Q: What does LAK with a full core hole on r²SCAN geometries give for an O atom (of a hydroxyl; neighbours Ga at 1.86 Å (which has 4 O), Ga at 1.90 Å (4 O); H at 1.033 Å; 1.03 Å from the defect) at interstitial H (charge +1; as a hydroxyl; nearest metals Ga at 2.3 Å, Ga at 2.3 Å, Zn at 2.5 Å, In at 2.9 Å and In at 3.0 Å) in InGaZnO₄ in a low-density amorphous state at 5.53 g/cm³ (broadening = 1 eV, energy calibrated to expt. ZnO peak) (remark: such values missed their lab check; a learned potential made the glass; includes a lasting rearrangement of the glass)?
A: The onset of the O K-edge absorption (where the cross-section reaches 0.25 Mb) is 533.97 eV, the centroid of the O K-edge absorption (over 528 to 548 eV) is 539.73 eV and the peak energy of the O K-edge absorption (the only peak) is 540.3 eV.